Relaxed structures from a DFT study of the reaction Zn-O-H* + ZrCl4 → Zn-O-ZrCl3* + HCl (next cycle's ligand exchange; following O-H* + ZnMe2 → O-ZnMe* + CH4 and then O-ZnMe* + H2O → O-Zn(OH)* + CH4; the grafted Zn is bonded to one O and one OH of the surface) on α-cristobalite SiO2(101) with 4.9 single silanols per nm²

They can include metastable forms, forms that only their symmetry keeps from distorting, and reference structures, such as a clean host or a free molecule. Many lattices were held, and may come from another functional. Learned potentials proposed many of the starting structures, and made any amorphous part.

A slab (4 Cl, 16 H, 65 O, 32 Si, 1 Zn and 1 Zr atoms), relaxed in r2SCAN+rVV10 with the first 40 atoms held:
119
Lattice="12.8567 0 0 -2.0524 12.6918 0 0 0 27.5" pbc="T T F"
H 7.08 2.814 6
H 3.353 5.987 6
H -0.375 9.16 6
H 8.755 12.333 6
H 1.73 0.184 6.474
H 10.859 3.357 6.474
H 7.132 6.53 6.474
H 3.405 9.703 6.474
O 5.86 1.102 7.332
O 2.133 4.275 7.332
O 11.262 7.448 7.332
O 7.535 10.621 7.332
Si 6.589 2.542 7.355
Si 2.862 5.715 7.355
Si -0.866 8.888 7.355
Si 8.264 12.061 7.355
Si 2.254 0.294 7.843
O 9.266 0.518 7.774
Si 11.383 3.467 7.843
O 5.539 3.691 7.774
Si 7.656 6.64 7.843
O 1.812 6.864 7.774
Si 3.929 9.813 7.843
O 10.942 10.037 7.774
O 0 2.816 7.898
O 9.129 5.989 7.898
O 5.402 9.162 7.898
O 1.675 12.335 7.898
Si 5.232 0.017 8.345
O 2.383 1.84 8.29
Si 1.505 3.19 8.345
O 11.512 5.013 8.29
Si 10.634 6.363 8.345
O 7.785 8.186 8.29
Si 6.907 9.536 8.345
O 4.058 11.358 8.29
O 7.806 2.577 8.414
O 4.078 5.75 8.414
O 0.351 8.923 8.414
O 9.48 12.096 8.414
Si 9.104 1.721 8.843
Si 5.378 4.896 8.847
O 10.41 2.671 8.869
O 6.684 5.845 8.868
Si 1.651 8.067 8.857
O 2.955 9.022 8.863
Si 10.777 11.236 8.858
O -0.775 12.193 8.865
O 5.305 0.619 9.847
O 10.667 6.977 9.836
O 6.938 10.187 9.82
O 1.504 3.782 9.852
O 8.862 1.143 10.327
O 5.163 4.327 10.343
O 1.473 7.502 10.357
O 10.558 10.667 10.353
Si 4.577 0.328 11.248
O 5.531 8.444 11.188
O 1.713 11.638 11.198
O 0.051 2.145 11.326
Si 0.856 3.55 11.314
O 9.266 5.29 11.285
Si 10.038 6.716 11.298
Si 6.283 9.874 11.253
O 3.603 1.57 11.588
O 8.995 7.908 11.624
O 5.21 11.041 11.607
O -0.127 4.773 11.675
Si 9.369 1.311 11.85
Si 5.696 4.515 11.859
Si 1.963 7.727 11.89
Si 11.059 10.827 11.889
O 10.82 0.63 12.015
O 7.151 3.845 12.026
O 3.439 7.098 12.101
O -0.331 10.194 12.062
O 9.513 2.856 12.289
O 5.816 6.065 12.285
O 2.073 9.284 12.285
O -1.705 12.388 12.313
Si 12.338 1.057 12.381
O 2.051 3.525 12.416
Si 8.683 4.243 12.371
O 11.195 6.741 12.421
Si 4.984 7.45 12.357
O 7.435 9.907 12.382
Si 1.191 10.642 12.406
O 5.678 0.283 12.478
Si 3.403 2.717 12.702
Si 5.038 12.168 12.742
O 8.295 0.532 12.777
O 4.655 3.719 12.813
Si -0.315 5.921 12.818
O 0.931 6.941 12.843
Si 8.751 9.037 12.76
O 10.017 10.037 12.846
O 12.45 1.778 13.835
O 8.861 4.97 13.812
O 5.203 8.194 13.793
O 1.352 11.354 13.816
O 3.314 1.865 14.115
H 6.088 8.112 14.179
O 8.379 8.332 14.179
O 4.869 11.493 14.219
O -0.412 5.282 14.295
H 4.859 10.525 14.271
Zn 4.322 0.094 14.438
H 11.906 4.495 14.412
H 8.812 7.495 14.384
H 12.223 1.271 14.619
H 8.433 4.554 14.574
H 3.256 2.344 14.981
H 6.386 0.158 15.522
O 5.616 0.737 15.675
Cl 8.321 2.087 15.716
Cl 6.2 4.778 15.772
Zr 6.122 2.553 16.623
Cl 3.679 2.716 16.923
Cl 6.667 2.403 18.878

A slab (4 Cl, 16 H, 65 O, 32 Si, 1 Zn and 1 Zr atoms), relaxed in r2SCAN+rVV10 with the first 40 atoms held:
119
Lattice="12.8567 0 0 -2.0524 12.6918 0 0 0 27.5" pbc="T T F"
H 7.08 2.814 6
H 3.353 5.987 6
H -0.375 9.16 6
H 8.755 12.333 6
H 1.73 0.184 6.474
H 10.859 3.357 6.474
H 7.132 6.53 6.474
H 3.405 9.703 6.474
O 5.86 1.102 7.332
O 2.133 4.275 7.332
O 11.262 7.448 7.332
O 7.535 10.621 7.332
Si 6.589 2.542 7.355
Si 2.862 5.715 7.355
Si -0.866 8.888 7.355
Si 8.264 12.061 7.355
Si 2.254 0.294 7.843
O 9.266 0.518 7.774
Si 11.383 3.467 7.843
O 5.539 3.691 7.774
Si 7.656 6.64 7.843
O 1.812 6.864 7.774
Si 3.929 9.813 7.843
O 10.942 10.037 7.774
O 0 2.816 7.898
O 9.129 5.989 7.898
O 5.402 9.162 7.898
O 1.675 12.335 7.898
Si 5.232 0.017 8.345
O 2.383 1.84 8.29
Si 1.505 3.19 8.345
O 11.512 5.013 8.29
Si 10.634 6.363 8.345
O 7.785 8.186 8.29
Si 6.907 9.536 8.345
O 4.058 11.358 8.29
O 7.806 2.577 8.414
O 4.078 5.75 8.414
O 0.351 8.923 8.414
O 9.48 12.096 8.414
Si 9.104 1.721 8.843
Si 5.378 4.896 8.847
O 10.41 2.671 8.869
O 6.684 5.845 8.867
Si 1.651 8.067 8.857
O 2.955 9.022 8.862
Si 10.777 11.236 8.858
O -0.775 12.193 8.865
O 5.304 0.62 9.847
O 10.667 6.977 9.836
O 6.937 10.187 9.82
O 1.505 3.783 9.851
O 8.862 1.143 10.327
O 5.165 4.326 10.342
O 1.473 7.505 10.358
O 10.56 10.669 10.354
Si 4.576 0.33 11.247
O 5.528 8.448 11.189
O 1.713 11.639 11.199
O 0.045 2.149 11.321
Si 0.853 3.553 11.312
O 9.258 5.297 11.286
Si 10.036 6.72 11.298
Si 6.282 9.877 11.253
O 3.601 1.573 11.585
O 8.996 7.915 11.622
O 5.211 11.046 11.607
O -0.128 4.776 11.67
Si 9.368 1.315 11.85
Si 5.694 4.517 11.86
Si 1.96 7.73 11.892
Si 11.058 10.831 11.891
O 10.818 0.633 12.018
O 7.149 3.847 12.032
O 3.436 7.101 12.103
O -0.332 10.2 12.07
O 9.513 2.86 12.286
O 5.814 6.067 12.283
O 2.071 9.286 12.289
O -1.706 12.393 12.314
Si 12.337 1.061 12.38
O 2.046 3.526 12.415
Si 8.681 4.246 12.373
O 11.193 6.742 12.421
Si 4.982 7.452 12.358
O 7.433 9.911 12.383
Si 1.191 10.647 12.411
O 5.677 0.288 12.477
Si 3.399 2.719 12.699
Si 5.037 12.173 12.742
O 8.294 0.537 12.778
O 4.652 3.72 12.811
Si -0.317 5.921 12.816
O 0.928 6.943 12.843
Si 8.749 9.042 12.761
O 10.014 10.044 12.847
O 12.452 1.786 13.832
O 8.864 4.97 13.814
O 5.202 8.194 13.795
O 1.358 11.362 13.819
O 3.31 1.866 14.112
H 6.088 8.11 14.179
O 8.378 8.335 14.178
O 4.865 11.501 14.22
O -0.414 5.278 14.291
H 4.861 10.533 14.274
Zn 4.332 0.101 14.438
H 11.923 4.476 14.403
H 8.807 7.495 14.382
H 12.284 1.265 14.622
H 8.48 4.523 14.582
H 3.248 2.344 14.978
H 6.4 0.202 15.519
O 5.622 0.77 15.668
Cl 8.309 2.149 15.702
Cl 6.15 4.817 15.763
Zr 6.103 2.596 16.614
Cl 3.659 2.714 16.922
Cl 6.66 2.47 18.868

A slab (4 Cl, 16 H, 65 O, 32 Si, 1 Zn and 1 Zr atoms), relaxed in r2SCAN+rVV10 with the first 40 atoms held:
119
Lattice="12.8567 0 0 -2.0524 12.6918 0 0 0 27.5" pbc="T T F"
H 7.08 2.814 6
H 3.353 5.987 6
H -0.375 9.16 6
H 8.755 12.333 6
H 1.73 0.184 6.474
H 10.859 3.357 6.474
H 7.132 6.53 6.474
H 3.405 9.703 6.474
O 5.86 1.102 7.332
O 2.133 4.275 7.332
O 11.262 7.448 7.332
O 7.535 10.621 7.332
Si 6.589 2.542 7.355
Si 2.862 5.715 7.355
Si -0.866 8.888 7.355
Si 8.264 12.061 7.355
Si 2.254 0.294 7.843
O 9.266 0.518 7.774
Si 11.383 3.467 7.843
O 5.539 3.691 7.774
Si 7.656 6.64 7.843
O 1.812 6.864 7.774
Si 3.929 9.813 7.843
O 10.942 10.037 7.774
O 0 2.816 7.898
O 9.129 5.989 7.898
O 5.402 9.162 7.898
O 1.675 12.335 7.898
Si 5.232 0.017 8.345
O 2.383 1.84 8.29
Si 1.505 3.19 8.345
O 11.512 5.013 8.29
Si 10.634 6.363 8.345
O 7.785 8.186 8.29
Si 6.907 9.536 8.345
O 4.058 11.358 8.29
O 7.806 2.577 8.414
O 4.078 5.75 8.414
O 0.351 8.923 8.414
O 9.48 12.096 8.414
Si 5.377 4.898 8.842
Si 9.103 1.72 8.851
O 10.411 2.668 8.869
O 6.684 5.845 8.867
Si 1.65 8.067 8.858
O 2.956 9.02 8.863
Si 10.774 11.236 8.859
O -0.775 12.189 8.866
O 10.677 6.978 9.835
O 6.972 10.187 9.814
O 5.287 0.613 9.856
O 1.531 3.768 9.856
O 8.858 1.161 10.346
O 5.145 4.338 10.334
O 1.466 7.507 10.359
O 10.526 10.681 10.355
O 5.526 8.447 11.149
Si 6.297 9.867 11.231
O 1.709 11.608 11.179
Si 4.579 0.295 11.266
O 0.061 2.11 11.294
Si 0.879 3.51 11.31
O 9.266 5.281 11.256
Si 10.05 6.701 11.293
O 9.004 7.89 11.625
O 5.236 11.05 11.552
O 3.614 1.528 11.665
O -0.109 4.731 11.661
Si 5.687 4.532 11.843
Si 9.35 1.323 11.878
Si 1.945 7.717 11.897
Si 11.03 10.822 11.891
O 10.804 0.648 12.045
O 7.141 3.857 11.984
O -0.361 10.178 12.022
O 3.434 7.111 12.097
O 9.48 2.864 12.337
O 5.815 6.083 12.278
Si 4.98 7.465 12.329
O 2.037 9.271 12.315
O -1.734 12.376 12.345
Si 12.333 1.06 12.38
O 2.045 3.46 12.44
Si 8.663 4.263 12.361
O 11.209 6.709 12.414
O 7.429 9.883 12.38
Si 1.152 10.632 12.387
O 5.685 0.209 12.489
Si 5.054 12.128 12.731
O 8.287 0.521 12.812
Si 3.429 2.706 12.752
O 4.646 3.754 12.8
Si -0.314 5.869 12.808
O 0.929 6.899 12.84
Si 8.744 9.011 12.763
O 10.001 10.022 12.854
O 12.464 1.832 13.811
O 8.784 5.043 13.779
O 5.21 8.245 13.752
O 1.255 11.377 13.783
H 6.1 8.159 14.131
H 4.908 10.338 14.084
O 3.421 1.958 14.226
O 8.361 8.291 14.171
O 4.959 11.31 14.155
H -0.542 4.224 14.293
O -0.469 5.184 14.261
H 8.729 7.411 14.327
Zn 4.299 0 14.504
H 12.216 1.36 14.61
H 8.671 4.498 14.575
H 3.815 2.5 14.943
H 5.558 11.731 15.636
O 5.487 0.645 15.71
Cl 8.584 2.607 15.78
Cl 5.155 3.735 16.32
Zr 6.51 1.782 16.745
Cl 6.016 12.063 16.844
Cl 6.28 1.486 19.075

A slab (4 Cl, 16 H, 65 O, 32 Si, 1 Zn and 1 Zr atoms), relaxed in r2SCAN+rVV10 with the first 40 atoms held:
119
Lattice="12.8567 0 0 -2.0524 12.6918 0 0 0 27.5" pbc="T T F"
H 7.08 2.814 6
H 3.353 5.987 6
H -0.375 9.16 6
H 8.755 12.333 6
H 1.73 0.184 6.474
H 10.859 3.357 6.474
H 7.132 6.53 6.474
H 3.405 9.703 6.474
O 5.86 1.102 7.332
O 2.133 4.275 7.332
O 11.262 7.448 7.332
O 7.535 10.621 7.332
Si 6.589 2.542 7.355
Si 2.862 5.715 7.355
Si -0.866 8.888 7.355
Si 8.264 12.061 7.355
Si 2.254 0.294 7.843
O 9.266 0.518 7.774
Si 11.383 3.467 7.843
O 5.539 3.691 7.774
Si 7.656 6.64 7.843
O 1.812 6.864 7.774
Si 3.929 9.813 7.843
O 10.942 10.037 7.774
O 0 2.816 7.898
O 9.129 5.989 7.898
O 5.402 9.162 7.898
O 1.675 12.335 7.898
Si 5.232 0.017 8.345
O 2.383 1.84 8.29
Si 1.505 3.19 8.345
O 11.512 5.013 8.29
Si 10.634 6.363 8.345
O 7.785 8.186 8.29
Si 6.907 9.536 8.345
O 4.058 11.358 8.29
O 7.806 2.577 8.414
O 4.078 5.75 8.414
O 0.351 8.923 8.414
O 9.48 12.096 8.414
Si 5.378 4.898 8.843
Si 9.104 1.719 8.852
O 10.409 2.671 8.868
O 6.684 5.846 8.867
Si 1.651 8.068 8.857
O 2.956 9.02 8.863
Si 10.774 11.235 8.856
O -0.775 12.189 8.866
O 10.671 6.982 9.833
O 6.965 10.189 9.814
O 5.29 0.615 9.855
O 1.516 3.775 9.856
O 8.869 1.156 10.348
O 5.154 4.338 10.338
O 10.525 10.655 10.34
O 1.468 7.506 10.358
O 5.532 8.452 11.161
Si 6.297 9.876 11.236
O 1.714 11.605 11.171
Si 4.579 0.295 11.263
O 0.044 2.106 11.275
Si 0.849 3.51 11.305
O 9.246 5.292 11.252
Si 10.034 6.71 11.288
O 8.996 7.902 11.623
O 5.234 11.056 11.563
O 3.61 1.527 11.656
O -0.127 4.736 11.675
Si 9.359 1.324 11.882
Si 5.681 4.532 11.852
Si 1.953 7.718 11.893
Si 11.042 10.814 11.87
O 7.133 3.859 12.02
O -0.353 10.157 12.001
O 10.811 0.656 12.065
O 3.439 7.11 12.094
O 9.485 2.872 12.321
O 5.813 6.081 12.287
Si 4.984 7.468 12.337
O 2.048 9.271 12.312
O -1.699 12.376 12.275
Si 12.346 1.044 12.38
O 2.018 3.444 12.438
Si 8.663 4.265 12.359
O 11.192 6.71 12.411
O 7.432 9.9 12.381
Si 1.153 10.626 12.374
O 5.678 0.215 12.492
Si 3.411 2.705 12.739
Si 5.053 12.141 12.737
O 8.283 0.536 12.811
O 4.627 3.753 12.798
Si -0.32 5.891 12.81
O 0.938 6.897 12.835
Si 8.748 9.03 12.761
O 10.011 10.031 12.844
O 8.833 5.033 13.783
O 5.208 8.242 13.763
O 1.238 11.376 13.769
O 12.408 1.698 13.863
H 6.094 8.153 14.148
H 4.908 10.366 14.109
O 3.36 1.955 14.214
O 8.367 8.315 14.172
O 4.95 11.339 14.169
H 0.405 1.824 14.285
O -0.425 5.261 14.292
H 8.762 7.452 14.345
H 11.728 4.628 14.462
Zn 2.236 12.679 14.495
H 8.614 4.504 14.57
H 3.74 2.494 14.944
O 5.436 0.674 15.711
H 5.54 11.802 15.673
Cl 8.463 2.722 15.842
Cl 4.99 3.743 16.349
Zr 6.407 1.832 16.773
Cl 5.978 12.157 16.877
Cl 6.155 1.518 19.098

A slab (4 Cl, 16 H, 65 O, 32 Si, 1 Zn and 1 Zr atoms), relaxed in r2SCAN+rVV10 with the first 40 atoms held:
119
Lattice="12.8567 0 0 -2.0524 12.6918 0 0 0 27.5" pbc="T T F"
H 7.08 2.814 6
H 3.353 5.987 6
H -0.375 9.16 6
H 8.755 12.333 6
H 1.73 0.184 6.474
H 10.859 3.357 6.474
H 7.132 6.53 6.474
H 3.405 9.703 6.474
O 5.86 1.102 7.332
O 2.133 4.275 7.332
O 11.262 7.448 7.332
O 7.535 10.621 7.332
Si 6.589 2.542 7.355
Si 2.862 5.715 7.355
Si -0.866 8.888 7.355
Si 8.264 12.061 7.355
Si 2.254 0.294 7.843
O 9.266 0.518 7.774
Si 11.383 3.467 7.843
O 5.539 3.691 7.774
Si 7.656 6.64 7.843
O 1.812 6.864 7.774
Si 3.929 9.813 7.843
O 10.942 10.037 7.774
O 0 2.816 7.898
O 9.129 5.989 7.898
O 5.402 9.162 7.898
O 1.675 12.335 7.898
Si 5.232 0.017 8.345
O 2.383 1.84 8.29
Si 1.505 3.19 8.345
O 11.512 5.013 8.29
Si 10.634 6.363 8.345
O 7.785 8.186 8.29
Si 6.907 9.536 8.345
O 4.058 11.358 8.29
O 7.806 2.577 8.414
O 4.078 5.75 8.414
O 0.351 8.923 8.414
O 9.48 12.096 8.414
Si 9.105 1.72 8.847
Si 5.381 4.896 8.849
O 10.411 2.671 8.868
O 6.683 5.85 8.866
Si 1.65 8.066 8.86
O 2.956 9.018 8.864
Si 10.773 11.236 8.853
O -0.776 12.189 8.869
O 5.262 0.633 9.841
O 1.534 3.787 9.847
O 10.677 7.007 9.821
O 6.943 10.184 9.82
O 8.884 1.145 10.339
O 10.505 10.669 10.339
O 5.207 4.331 10.354
O 1.462 7.498 10.362
O 9.295 5.267 11.208
O 5.519 8.468 11.199
O 1.783 11.608 11.233
Si 4.618 0.319 11.287
O 0.134 2.099 11.313
Si 0.904 3.523 11.307
Si 10.031 6.71 11.263
Si 6.297 9.886 11.261
O 8.969 7.87 11.62
O 5.261 11.069 11.634
O 3.599 1.526 11.67
O -0.117 4.718 11.662
Si 9.417 1.315 11.856
Si 5.728 4.538 11.874
Si 1.947 7.696 11.901
O -0.325 10.143 11.916
Si 11.062 10.783 11.856
O 10.875 0.645 12.013
O 7.198 3.917 12.094
O 3.432 7.083 12.1
O 9.565 2.866 12.278
O 5.817 6.091 12.296
O 2.041 9.241 12.334
O -1.68 12.333 12.327
O 5.778 0.342 12.424
Si 12.404 1.025 12.374
O 2.089 3.536 12.417
Si 8.75 4.258 12.361
O 11.195 6.74 12.384
Si 4.971 7.468 12.36
O 7.461 9.898 12.381
Si 1.163 10.611 12.384
Si 3.442 2.718 12.734
O 8.374 0.546 12.824
O 4.689 3.729 12.816
Si -0.35 5.879 12.773
O 0.932 6.855 12.844
Si 8.759 9.007 12.757
O 10.05 9.976 12.834
Si 5.08 12.213 12.757
O 12.565 1.751 13.827
O 8.958 4.966 13.813
O 5.166 8.208 13.802
O 1.188 11.295 13.801
O 3.314 1.985 14.213
H 9.852 4.912 14.184
O -0.724 5.196 14.204
H 6.061 8.17 14.173
O 8.385 8.304 14.177
H 4.821 10.558 14.25
O 4.927 11.52 14.235
H 8.726 7.415 14.335
H -0.27 4.379 14.438
H 12.446 1.218 14.619
Zn 3.435 0.01 14.919
H 3.437 2.569 14.991
H 3.928 12.341 15.331
O 5.242 0.101 15.809
Cl 4.319 3.487 16.82
Cl 2.535 0.533 16.927
Zr 5.102 1.295 17.396
Cl 7.404 1.761 17.421
Cl 4.845 0.466 19.571

A slab (4 Cl, 16 H, 65 O, 32 Si, 1 Zn and 1 Zr atoms), relaxed in r2SCAN+rVV10 with the first 40 atoms held:
119
Lattice="12.8567 0 0 -2.0524 12.6918 0 0 0 27.5" pbc="T T F"
H 7.08 2.814 6
H 3.353 5.987 6
H -0.375 9.16 6
H 8.755 12.333 6
H 1.73 0.184 6.474
H 10.859 3.357 6.474
H 7.132 6.53 6.474
H 3.405 9.703 6.474
O 5.86 1.102 7.332
O 2.133 4.275 7.332
O 11.262 7.448 7.332
O 7.535 10.621 7.332
Si 6.589 2.542 7.355
Si 2.862 5.715 7.355
Si -0.866 8.888 7.355
Si 8.264 12.061 7.355
Si 2.254 0.294 7.843
O 9.266 0.518 7.774
Si 11.383 3.467 7.843
O 5.539 3.691 7.774
Si 7.656 6.64 7.843
O 1.812 6.864 7.774
Si 3.929 9.813 7.843
O 10.942 10.037 7.774
O 0 2.816 7.898
O 9.129 5.989 7.898
O 5.402 9.162 7.898
O 1.675 12.335 7.898
Si 5.232 0.017 8.345
O 2.383 1.84 8.29
Si 1.505 3.19 8.345
O 11.512 5.013 8.29
Si 10.634 6.363 8.345
O 7.785 8.186 8.29
Si 6.907 9.536 8.345
O 4.058 11.358 8.29
O 7.806 2.577 8.414
O 4.078 5.75 8.414
O 0.351 8.923 8.414
O 9.48 12.096 8.414
Si 9.104 1.723 8.832
Si 5.376 4.893 8.849
O 10.41 2.673 8.87
O 6.683 5.842 8.869
Si 1.653 8.068 8.861
O 2.959 9.019 8.862
Si 10.778 11.237 8.861
O -0.776 12.195 8.865
O 5.28 0.664 9.826
O 1.531 3.791 9.844
O 10.664 6.953 9.848
O 6.923 10.175 9.829
O 8.861 1.115 10.299
O 5.157 4.312 10.344
O 1.487 7.519 10.37
O 10.566 10.685 10.363
O 1.788 11.581 11.113
Si 4.598 0.297 11.236
O 5.624 8.371 11.219
O 0.12 2.134 11.331
Si 0.9 3.55 11.307
O 9.247 5.309 11.346
Si 10.059 6.712 11.324
Si 6.323 9.827 11.281
O 3.582 1.486 11.658
O -0.096 4.761 11.661
O 9.044 7.922 11.658
O 5.222 10.943 11.704
Si 9.41 1.281 11.802
O 10.865 0.607 11.941
Si 5.71 4.452 11.857
Si 1.988 7.736 11.904
Si -1.755 10.844 11.891
O 7.174 3.792 11.997
O -0.287 10.214 12.03
O 3.467 7.104 12.101
O 9.558 2.828 12.232
O 5.806 5.987 12.332
O 2.09 9.283 12.33
O -1.667 12.401 12.334
O 5.754 0.276 12.392
Si 12.359 1.056 12.368
O 2.103 3.545 12.403
Si 8.701 4.191 12.375
O 11.231 6.721 12.434
Si 5.02 7.403 12.383
O 7.492 9.912 12.39
Si 1.237 10.668 12.376
O 8.356 0.493 12.734
Si 3.404 2.666 12.732
Si 5.069 12.169 12.73
O 4.714 3.605 12.827
Si -0.279 5.897 12.814
O 0.963 6.923 12.849
Si 8.808 9.059 12.788
O 10.08 10.048 12.865
O 1.391 11.491 13.713
O 12.375 1.799 13.822
O 5.241 8.131 13.824
O 8.844 4.797 13.874
O 3.208 1.892 14.185
H 6.134 8.088 14.197
O 8.422 8.385 14.216
H -0.687 4.291 14.298
O -0.386 5.205 14.27
O 4.931 11.626 14.288
H 6.117 1.981 14.435
H 5.071 10.679 14.449
H 11.87 1.391 14.533
H 8.965 7.662 14.548
H 8.835 4.157 14.599
Zn 4.359 0.073 14.662
H 2.955 2.432 14.942
O 5.861 1.298 15.066
Cl 8.931 1.766 15.534
Zr 7.171 0.31 16.381
Cl 2.833 11.863 16.748
Cl 6.399 11.065 16.887
Cl 6.989 1.387 18.445

A slab (4 Cl, 16 H, 65 O, 32 Si, 1 Zn and 1 Zr atoms), relaxed in r2SCAN+rVV10 with the first 40 atoms held:
119
Lattice="12.8567 0 0 -2.0524 12.6918 0 0 0 27.5" pbc="T T F"
H 7.08 2.814 6
H 3.353 5.987 6
H -0.375 9.16 6
H 8.755 12.333 6
H 1.73 0.184 6.474
H 10.859 3.357 6.474
H 7.132 6.53 6.474
H 3.405 9.703 6.474
O 5.86 1.102 7.332
O 2.133 4.275 7.332
O 11.262 7.448 7.332
O 7.535 10.621 7.332
Si 6.589 2.542 7.355
Si 2.862 5.715 7.355
Si -0.866 8.888 7.355
Si 8.264 12.061 7.355
Si 2.254 0.294 7.843
O 9.266 0.518 7.774
Si 11.383 3.467 7.843
O 5.539 3.691 7.774
Si 7.656 6.64 7.843
O 1.812 6.864 7.774
Si 3.929 9.813 7.843
O 10.942 10.037 7.774
O 0 2.816 7.898
O 9.129 5.989 7.898
O 5.402 9.162 7.898
O 1.675 12.335 7.898
Si 5.232 0.017 8.345
O 2.383 1.84 8.29
Si 1.505 3.19 8.345
O 11.512 5.013 8.29
Si 10.634 6.363 8.345
O 7.785 8.186 8.29
Si 6.907 9.536 8.345
O 4.058 11.358 8.29
O 7.806 2.577 8.414
O 4.078 5.75 8.414
O 0.351 8.923 8.414
O 9.48 12.096 8.414
Si 9.104 1.721 8.844
Si 5.378 4.896 8.846
O 10.41 2.671 8.868
O 6.683 5.845 8.867
Si 1.651 8.067 8.858
O 2.956 9.021 8.863
Si 10.777 11.236 8.859
O -0.775 12.193 8.865
O 5.303 0.619 9.847
O 1.513 3.784 9.849
O 10.668 6.974 9.838
O 6.936 10.185 9.82
O 8.862 1.148 10.33
O 5.157 4.327 10.34
O 1.47 7.503 10.357
O 10.56 10.676 10.358
Si 4.574 0.326 11.246
O 5.524 8.445 11.188
O 1.714 11.633 11.2
O 0.05 2.139 11.304
Si 0.856 3.545 11.305
O 9.252 5.297 11.287
Si 10.037 6.715 11.299
Si 6.279 9.873 11.253
O 3.597 1.567 11.584
O 8.999 7.913 11.623
O 5.209 11.043 11.606
O -0.132 4.764 11.66
Si 9.364 1.319 11.855
Si 5.689 4.515 11.856
Si 1.953 7.724 11.893
Si 11.053 10.834 11.898
O 10.816 0.642 12.024
O 7.142 3.843 12.021
O 3.431 7.097 12.103
O -0.336 10.205 12.076
O 9.504 2.863 12.299
O 5.809 6.064 12.283
O 2.062 9.279 12.293
O -1.714 12.395 12.33
Si 12.336 1.068 12.376
O 2.041 3.518 12.417
Si 8.67 4.249 12.375
O 11.194 6.732 12.423
Si 4.977 7.449 12.357
O 7.43 9.906 12.383
Si 1.19 10.644 12.414
O 5.677 0.286 12.475
Si 3.397 2.713 12.698
Si 5.036 12.17 12.741
O 8.292 0.534 12.78
O 4.646 3.718 12.807
Si -0.32 5.903 12.812
O 0.921 6.931 12.841
Si 8.747 9.037 12.762
O 10.009 10.042 12.851
O 12.458 1.819 13.818
O 8.831 4.984 13.812
O 5.196 8.193 13.793
O 1.364 11.36 13.82
O 3.312 1.86 14.11
H 6.083 8.112 14.177
O 8.374 8.326 14.177
O 4.861 11.498 14.219
H 12.094 4.334 14.338
O -0.428 5.234 14.275
H 4.849 10.531 14.27
Zn 4.345 0.096 14.436
H 8.781 7.47 14.364
H 12.309 1.304 14.616
H 8.511 4.503 14.589
H 3.241 2.331 14.979
H 6.412 0.214 15.516
O 5.63 0.776 15.663
Cl 8.292 2.205 15.693
Cl 6.076 4.829 15.778
Zr 6.079 2.607 16.617
Cl 3.633 2.665 16.935
Cl 6.649 2.48 18.868

A slab (4 Cl, 16 H, 65 O, 32 Si, 1 Zn and 1 Zr atoms), relaxed in r2SCAN+rVV10 with the first 40 atoms held:
119
Lattice="12.8567 0 0 -2.0524 12.6918 0 0 0 27.5" pbc="T T F"
H 7.08 2.814 6
H 3.353 5.987 6
H -0.375 9.16 6
H 8.755 12.333 6
H 1.73 0.184 6.474
H 10.859 3.357 6.474
H 7.132 6.53 6.474
H 3.405 9.703 6.474
O 5.86 1.102 7.332
O 2.133 4.275 7.332
O 11.262 7.448 7.332
O 7.535 10.621 7.332
Si 6.589 2.542 7.355
Si 2.862 5.715 7.355
Si -0.866 8.888 7.355
Si 8.264 12.061 7.355
Si 2.254 0.294 7.843
O 9.266 0.518 7.774
Si 11.383 3.467 7.843
O 5.539 3.691 7.774
Si 7.656 6.64 7.843
O 1.812 6.864 7.774
Si 3.929 9.813 7.843
O 10.942 10.037 7.774
O 0 2.816 7.898
O 9.129 5.989 7.898
O 5.402 9.162 7.898
O 1.675 12.335 7.898
Si 5.232 0.017 8.345
O 2.383 1.84 8.29
Si 1.505 3.19 8.345
O 11.512 5.013 8.29
Si 10.634 6.363 8.345
O 7.785 8.186 8.29
Si 6.907 9.536 8.345
O 4.058 11.358 8.29
O 7.806 2.577 8.414
O 4.078 5.75 8.414
O 0.351 8.923 8.414
O 9.48 12.096 8.414
Si 5.38 4.895 8.85
Si 9.108 1.72 8.853
O 10.41 2.674 8.869
O 6.682 5.85 8.868
Si 1.646 8.065 8.853
O 2.958 9.012 8.865
Si 10.783 11.235 8.853
O -0.778 12.202 8.865
O 5.249 0.695 9.813
O 1.497 3.843 9.817
O 10.668 7.006 9.823
O 6.915 10.135 9.85
O 5.199 4.316 10.349
O 1.416 7.486 10.34
O 10.607 10.637 10.338
O 8.935 1.141 10.358
O 1.864 11.583 11.144
Si 4.595 0.343 11.243
O 9.272 5.302 11.233
O 0.112 2.167 11.298
Si 0.867 3.599 11.275
Si 10.026 6.74 11.274
Si 6.344 9.862 11.334
O 5.557 8.45 11.36
O 8.986 7.919 11.631
O 3.514 1.474 11.674
O -0.144 4.782 11.668
O 5.304 11.053 11.712
Si 9.446 1.336 11.884
Si 5.716 4.462 11.876
Si 1.964 7.672 11.855
Si -1.699 10.82 11.856
O 3.422 6.981 11.966
O -0.221 10.219 12.036
O 10.907 0.693 12.124
O 7.201 3.874 12.081
O -1.613 12.394 12.225
O 5.799 0.422 12.346
O 9.576 2.893 12.285
O 2.1 3.627 12.324
O 2.136 9.215 12.266
Si 12.462 1.065 12.369
Si 8.739 4.273 12.369
O 5.764 5.998 12.361
O 11.188 6.768 12.395
Si 4.924 7.381 12.399
O 7.53 9.919 12.424
Si 1.322 10.623 12.373
Si 3.36 2.709 12.704
Si 5.067 12.262 12.741
O 8.384 0.562 12.842
O 4.731 3.54 12.778
Si -0.348 5.935 12.798
O 0.948 6.893 12.848
Si 8.855 9.049 12.798
O 10.12 10.053 12.825
O 1.56 11.37 13.741
O -0.068 1.748 13.823
O 8.886 4.962 13.834
O 5.021 8.081 13.866
O 3 2.141 14.221
H 9.771 4.984 14.225
O -0.709 5.292 14.243
O 4.657 11.677 14.236
H 8.501 7.438 14.309
O 8.719 8.375 14.256
H 2.034 2.06 14.351
H 4.857 10.747 14.413
H 5.881 2.085 14.473
H 12.511 1.3 14.628
H 4.899 7.51 14.632
H -0.046 4.805 14.744
Zn 2.653 12.462 14.744
O 5.435 1.565 15.154
Cl 4.658 4.714 15.635
Zr 4.008 2.527 16.386
Cl 1.662 2.969 16.763
Cl 1.549 12.687 16.761
Cl 4.956 2.714 18.513
